Calculations on CdGa2SnO6 in P-6m2 with MACE-MPA-0 (machine-learned potential) yield a V/N of 13.3 Å3/atom. With r²SCAN+D3(BJ), we obtain for α-lithium metaaluminate in R-3m (at 12 GPa) a direction-averaged hole mass m_h (harmonic mean) of 1.627 m₀. With HSE06@PBE, we obtain for In7AlP7As in Pm (+1.5% biaxial strain in the (001) plane) a calculated bandgap energy of 1.18 eV. With GLLB-SC, we obtain for trigonal ZrSnS₃Se in P3m1 (+1.5% uniaxial strain along [1-100]) a direction-averaged hole mass m_h (harmonic mean) of 0.388 m₀. With BLYP, we obtain for orthorhombic Ba₂LaAu₃O₇ in Pmmm (remark: doubtful: it includes the strain energy of another functional's geometry) an enthalpy of formation of -1.67 eV/atom. Calculations on rhombohedral TiNb₂Se₆ in R-3 with LDA yield a lowest optical-branch frequency at the BZ center (negative for an imaginary mode) of 107.8 1/cm. Calculations on HfZrSe3Te3 in Pm with PBE+D3(BJ) yield an enthalpy of formation of -0.83 eV/atom. With SevenNet-l3i5 (machine-learned potential), we obtain for trigonal tin(IV) nitride (Sn₃N₄) in P31c an elastic stiffness constant C44 of 39.27 GPa.